DFT results

Q: What does PBEsol+D3 give for Zn$_{2}$SeS [P-4m2] (remark: doubtful: it includes the strain energy of another functional's geometry)?
A: The energy of mixing ΔE$_{mix}$ (reference states: ZnS and ZnSe, both in space group F-43m) is 9.024 meV atom⁻¹.